crystal, symmetry, method, formation enthalpy [eV per atom]
cubic LuCo₄In, "F4̄3m, #216", DFT (r2SCAN), -0.1